Calculations on tetrakis(dimethylamido)hafnium adsorbed on a full inhibitor layer of 1,2,4-triazole (bound by triazole + OH* → C2H2N3* + H2O; 3.4 per nm²), less one molecule per cell, on amorphous SiO2 with 4.1 OH/nm² (in-plane cell area 1.45 nm²) with transition-state theory on ωB97M-V//r2SCAN+rVV10 (remark: not checked against measurements; one patch of a glass that a learned potential made; the slab has a lower form; with estimated vibrations) yield a Arrhenius activation energy of molecular desorption (250 °C) of 1.19 eV, a log10 of the rate constant of molecular desorption in s⁻¹ (150 °C) of 8.1, a log10 of the rate constant of molecular desorption in s⁻¹ (250 °C) of 10.9 and a log10 of the rate constant of molecular desorption in s⁻¹ (350 °C) of 12.7.
Calculations on the H elimination step Mo(N(CH3)2)4(ad) → Mo(CH3NCH2)(N(CH3)2)3(ad) + H(ad) on B-modified Mo(110) (24.0 B adatoms/nm²) (slab cell with a surface area of 1.75 nm²) with harmonic transition-state theory on RPBE//rev-vdW-DF2 (remark: the search may have missed a lower arrangement of the layer) yield a log10 of the forward rate constant in s⁻¹ (200 °C) of 4.5, a log10 of the forward rate constant in s⁻¹ (300 °C) of 6.0, a log10 of the forward rate constant in s⁻¹ (400 °C) of 7.1, a log10 of the backward rate constant in s⁻¹ (300 °C, per site at unit coverages) of -4.0 and a log10 of the reaction probability per collision from the gas (300 °C) of -12.0.
Calculations on Mg at a substitutional site in iridium (Fm-3m, cubic) with RPBE + defect scattering theory (remark: spin-orbit coupling would change it) yield a residual resistivity in the dilute limit of 3.84 μΩ cm per at.%.
Calculations on HfCl4 adsorbed on a full inhibitor layer of methanesulfonic acid (bound by MeSO3H → CH3SO3* + ½ H2; 6.1 per nm²) on clean W(110) (A = 1.48 nm², P = 10 Pa) with transition-state theory on rev-vdW-DF2//r2SCAN+rVV10 (remark: not checked against measurements; with estimated vibrations) yield a log10 of the equilibrium fractional coverage by the intact molecule, ignoring reactions (250 °C) of -5.9.
Calculations on the removal of one surface atom as SiCl4(g) on rearranged, initially bare β-Si3N4(0001) with 2.7 N/nm² each replaced by 3 Cl (1.50 nm² slab cell) with RPBE//r2SCAN+rVV10 (remark: not checked against measurements; a rebuilt layer, which a real surface needn't reach; an upper bound) yield a removal energy (at the easiest site found, with any ligands taken from the surface) of 1.59 eV.
With r2SCAN with HSE06 band edges, we obtain for Ru in an interstitial position in aluminium arsenide (chemical potentials referenced to the elemental phases) (remark: a lower state may be missing; not checked against measurements) a formation energy with Fermi level in mid gap of 2.25 eV and a most stable charge with Fermi level in mid gap of 0.00 e.
With LAK on r2SCAN geometries, we obtain for an O atom (bonded to 3 In at 2.09 to 2.14 Å) in amorphous In-Ga-Zn oxide (In:Ga:Zn = 2:1:1) (defect-free, quenched sample 6) (remark: such values missed their lab check; a learned potential made the glass) a quadrupole coupling C_Q of ¹⁷O of 3.52 MHz.
With PW6B95-D3(BJ)//ωB97X-D3(BJ), we obtain for the gas-phase protolysis IrCp(CO)2 + N2H4 → Ir(NH2NH)(CO)2 + CpH (remark: the same calculation in ωB97M-V missed its lab check on transition metals' reaction enthalpies) a reaction enthalpy at 298 K of 91.5 kJ/mol.
Calculations on tetrakis(dimethylamido)hafnium adsorbed on a full inhibitor layer of chlorotrimethylsilane (bound by SiMe3Cl + H* → SiC3H9* + HCl; 2.5 per nm²), less one molecule per cell, on amorphous HfO2 with 6.7 OH/nm² (in-plane cell area 1.19 nm²) with rev-vdW-DF2//r2SCAN+rVV10 (remark: not checked against measurements; one patch of a glass that a learned potential made) yield a molecular adsorption energy (negative if bound) of -0.92 eV.
With r2SCAN+rVV10, we obtain for O-vacancy defect near the interface between HfO2 and Si(001) (0.3 Å into the amorphous HfO2 from interface 1, the upper (001) face of Si against HfO2, total charge 0, reaction: among the atoms of the O vacancy + H2, a step that breaks Si-H, Si-H and O-Hf and forms Si-H and Si-H) (remark: one path at one site in one model; a more direct path may be much lower; not checked against measurements) a forward barrier of 1.11 eV and a reverse barrier of 0.80 eV.
Calculations on SiCl4 adsorbed on Si(111) with monolayer OH termination of the top Si atoms (molecularly adsorbed at 0.87 per nm²) with RPA@PBEsol//r2SCAN+rVV10 (remark: not checked against measurements; an idealized termination) yield an adsorption energy (negative if bound) of -0.25 eV.
Calculations on the gas-phase reaction ScCl2(OtBu) → ScCl2 + OtBu with PBE0-D3(BJ) yield a Sc-O distance to the leaving ligand in the reactant of 1.813 Å, a total Wiberg-Mayer bond order to the leaving ligand of 1.09, a relaxed force constant of the bond that breaks of 415 N/m, a Bader charge on the leaving ligand in the reactant of -0.60 e and an electronic dissociation energy to unrelaxed fragments of 499 kJ/mol.
With scalar-relativistic PBE0, we obtain for the isolated neutral Li–Nb diatomic system (lowest state found, impact parameter b = 0, vs. E_cm) (remark: not checked against measurements) a distance of closest approach (at 1000 eV) of 0.3138 Å and a distance of closest approach (at 3000 eV) of 0.1803 Å.
Calculations on cyclo[C(C(C)(CH2))CCHC(CH2)CHCH](ads) on Ru(10-15) with rev-vdW-DF2 yield a net Bader charge on the adsorbate of -1.47 e, a work function change on adsorption (one adsorbate per 1.69 nm²) of -0.44 eV and a highest harmonic wavenumber of the adsorbate of 3068 cm-1.
Calculations on gaseous Nb(SiH3)Cl4 (name: tetrachloro(silyl)niobium) with binary-encounter-Bethe (BEB) theory on Hartree-Fock orbitals with an ωB97M-V threshold (remark: not checked against measurements; Hartree-Fock's electronic state may differ from DFT's) yield a total electron-impact ionization cross section at 10 eV of 0.0774 Å², a total electron-impact ionization cross section at 12 eV of 0.403 Å², a total electron-impact ionization cross section at 15 eV of 2.04 Å², a total electron-impact ionization cross section at 20 eV of 7.12 Å², a total electron-impact ionization cross section at 30 eV of 13.8 Å² and a total electron-impact ionization cross section at 50 eV of 18.9 Å².
Calculations on an O atom (bonded to 2 In, 1 Ga and 1 Zn at 1.92 to 2.38 Å) in amorphous multicomponent oxide with In, Ga and Zn cations in a mole ratio of 4:2:3 (undefected host, quenched structure no. 6) with r²SCAN (remark: such values missed their lab check; a learned potential made the glass) yield a quadrupole coupling C_Q of ¹⁷O of 4.30 MHz and a field-gradient asymmetry η of 0.15.
Calculations on initially bare Si0.5Ge0.5(100), with buckled dimers (p(2×2)), after adsorbing 4.9 Br per nm² (1.23 nm² slab cell) with HSE06//r2SCAN+rVV10 (remark: one random arrangement of the alloy; r2SCAN+rVV10 missed its lab check on level shifts) yield a highest occupied level of the slab's upper half (relative to vacuum) of -6.13 eV and a lowest unoccupied level of the slab's upper half (relative to vacuum) of -5.11 eV.
With HSE06 on r2SCAN+rVV10 geometries, we obtain for Ca-alloyed SrHfO3 perovskite with 2 Ca on the Sr sublattice per 8 formula units (one quasi-random structure, cell and atomic positions fully optimized) (remark: not checked against measurements) an energy relative to 0.75 perovskite SrHfO3 + 0.25 perovskite CaHfO3 of 37.8 meV per formula unit.
Calculations on β-LiPb (Pm-3m) with HSE06 (remark: not checked against measurements; the lattice has imaginary phonons at 295 K in one or more functionals) yield a Fermi surface area summed over both spins of 36.4 Å⁻², a mean Fermi velocity of 16.6 ×10⁵ m/s and a density of states at the Fermi level of 0.306 states/(eV atom).
With r2SCAN+SOC, we obtain for Heusler Au2ScAl (r2SCAN-relaxed structure) a ballistic conductance per area (across the (001) plane) of 0.657 ×10¹⁵ S/m², a ballistic conductance per area (across the (110) plane) of 0.689 ×10¹⁵ S/m² and a ballistic conductance per area (across the (111) plane) of 0.733 ×10¹⁵ S/m².
With HSE06, we obtain for Ni_Te defect in a free-standing 2H-MoTe2 monolayer (remark: the defect holds the carrier little better than the perfect sheet does; such values missed their lab check) a transition level above valence band (-1/-2) of 1.92 eV, a transition level below conduction band (-1/-2) of -0.35 eV and a transition level relative to the vacuum level (-1/-2) of -3.30 eV.
Calculations on free-standing Al2O3(001) (θ parent phase, C2/m, thickness of 6 cation layers) (Miller indices referred to a 11.8 × 2.9 × 5.6 Å cell, 2×1 surface cell, 5 H2O adsorbed per 34 Å² cell on each surface) with r2SCAN on r2SCAN+rVV10 geometries (remark: not checked against measurements; some molecules are loosely bound and turn easily; sensitive to the arrangement of H) yield a magnitude of the difference between its faces' vacuum levels of 0.01 eV.
With PBEsol ΔSCF on HSE06 geometries, we obtain for a Ga atom (bonded to 5 O at 1.83 to 2.04 Å; 2.6 Å from the defect's centre; 1.0 Å into the amorphous InGaZnO4 from the interface) at interstitial H (charge +1; 0.5 Å into the amorphous HfO2 from the interface) in a stack of amorphous InGaZnO4 capped with amorphous HfO2 (remark: atoms' shifts narrowly missed their lab check; one small model of the interface) a core-level Ga 2p binding-energy shift (relative to the mean line inside the amorphous InGaZnO4 without the defect) of 0.08 eV, an initial-state part of the Ga 2p shift (relative to the mean line inside the amorphous InGaZnO4 without the defect) of -0.01 eV and a final-state (screening) part of the Ga 2p shift (relative to the mean line inside the amorphous InGaZnO4 without the defect) of 0.09 eV.
Calculations on a C atom (bonded to H, 2 C and Mg; one of 6 alike) of intact adsorbed MgCp2 on clean C54-TiSi2(001) slab (0.64 nm⁻² coverage) with PBEsol ΔSCF on r2SCAN+rVV10 geometries (remark: its lab check passed, but had no case like this; the thin slab distorts; the surface is metastable, as it has a lower form; partly dissociated, with a bond stretched by over 18%; a charge-transfer final state, so the main line may lie higher) yield a core-level C 1s binding energy (from the Fermi level, calibrated to one measured line) of 284.75 eV.
Calculations on the aqueous equilibrium [Cu(H2O)6]²⁺ + Br⁻ ⇌ [CuBr(H2O)4]⁺ + 2 H2O with ωB97M-V/SMD//B3LYP-D4 with no outer waters (remark: this method missed its lab check; the method's mean absolute error on like measurements is 8.1 log units) yield a log10 of the binding constant at 25 °C of 9.1 and a standard Gibbs energy of reaction at 25 °C of -51.8 kJ/mol.
Calculations on P on Al's site in wurtzite AlN (P63mc) (charge -1, spin 1/2, about Cs symmetry, nucleus: Al with 4 N at 1.88 to 1.90 Å, 5.03 Å from the atom with the most spin, mean of 2 alike) with DD-PBE0 on HSE06 geometries (remark: this charge is never the stable one) yield a quadrupole coupling eQVzz/h of ²⁷Al of 1.60 MHz and a net spin on the atom (in its Voronoi cell) of 0.003 electrons.
Calculations on an In atom (bonded to 4 O and 1 H; to 5 O without the defect; 2.23 Å from the defect) at an O vacancy holding one H (charge -1; as H on metal; the missing O was bonded to 2 In and 1 Ga; nearest metals Ga at 1.8 Å, In at 2.2 Å, Zn at 2.7 Å, Ga at 3.0 Å and In at 3.2 Å) in reduced-density amorphous InGaZnO4 (ρ = 4.75 g cm⁻³) with LAK on r2SCAN geometries (remark: such values missed their lab check, which had only other elements; a learned potential made the glass; it may ionize in a larger cell; metals trap two of the electrons, and in HSE06 such forms are almost never as stable as charge +1) yield a quadrupole coupling C_Q of ¹¹⁵In of 243 MHz.
Calculations on the adsorbed product of the step O-H* + MoO2Cl2 → O-MoO2Cl* + HCl on surface-hydroxylated bixbyite-structured In2O3(111) bearing 3.4 bridge-bonded OH per nm² (0.56 nm⁻² coverage) with r2SCAN on r2SCAN+rVV10 geometries (remark: the product may have lower forms) yield a shift of the vacuum level by the adsorbate (relative to the adsorbate-free surface) of 0.28 eV.
With ωB97M-V without VV10//ωB97X-D3(BJ), we obtain for gaseous MnH(CO)2 (name: dicarbonylhydridomanganese) (remark: a ground state's spin is unsure) a dipole moment of 2.51 D.
With HSE06, we obtain for a Ge-for-Zr substitution in baddeleyite (zirconium(IV) oxide) (charge -1, spin 1/2, about C1 symmetry, nucleus: O with 3 Zr at 2.10 to 2.17 Å, 2.57 Å from the atom with the most spin) (remark: this charge is never the stable one) a principal ¹⁷O hyperfine value (smallest in size) of -47.7 MHz, a principal ¹⁷O hyperfine value (middle in size) of -47.9 MHz, a principal ¹⁷O hyperfine value (largest in size) of -75.3 MHz and a core-polarization part of the isotropic ¹⁷O hyperfine coupling of 6.90 MHz.
With r2SCAN+rVV10 on rescaled rev-vdW-DF2 geometries, we obtain for Ni in place of one Co atom in the top plane of the Co/Si-terminated CoSi2(110) surface (remark: the same calculation in rev-vdW-DF2 missed its lab check on pure metals) a substitution energy (Ni taken from ferromagnetic solid Ni, Co returned to ferromagnetic solid Co) of -0.37 eV and a segregation energy (from the like site 3.8 Å deep, negative if this site is favored) of -0.20 eV.
With r²SCAN, we obtain for Cl on O's site in amorphous In-Zn oxide (In:Zn = 5:1) (at an O site originally bonded to In at 2.04 Å, In at 2.07 Å, In at 2.11 Å) (remark: a learned potential made the glass; not checked against measurements; one site in one model; in a larger cell the conduction band may take its electrons) a transition level below conduction band (+1/-1) of -1.96 eV.